DFT results

According to PBE0-D3(BJ)/SMD//B3LYP-D4 with no outer waters, the aqueous conversion of [Hg(C2H3O2)(OH)(H2O)2] (distorted seesaw, singlet, ligand bound by 1 carboxyl O) to [Hg(C2H3O2)(OH)(H2O)] (T-shaped, singlet, ligand bound by 1 carboxyl O) (balanced by liquid water; ligand, in any protonation state: acetate) (remark: not checked against measurements) has a standard ΔG at 25 °C of -10.9 kJ mol⁻¹. According to PBEsol at r2SCAN's lattice, the Al_{Si}–Al_{Si} complex in tetragonal HfSiO4 (I4_1/amd, tetragonal) (charge state 0, C1 symmetry) has an average distance between the defect Al atom and 3 neighboring O atoms of 1.710 Å and a bond length r(O–O) in the defect center of 1.473 Å.